With r2SCAN+rVV10, we obtain for a substrate-free ZrO2 film with a thickness of 6 cation layers, cut parallel to the (010) plane of the polar Pca21 crystal (polarization along c, fluorine substituted for oxygen 2:1 on both surfaces, 1 O replaced per surface per 27 Å² cell) (remark: not checked against measurements) an in-plane surface stress τ in the direction of the 5.08 Å cell vector (positive in tension) of -1.21 N/m, a surface stress perpendicular to the 5.08 Å cell edge (tensile positive) of 0.96 N/m and an abs. shear surface stress (along the 5.08 Å cell axis) of 0.00 N/m.